DFT results

Calculations on a (010)-oriented surface of GeSi3C3Sn (Cm) (6.9 Å thin film) with PBE yield an electron affinity (EA) of 4.6 eV.
With rSCAN, we obtain for a freestanding sheet of Zn3Pb2SiCl18 an electron affinity (EA) of 6.3 eV.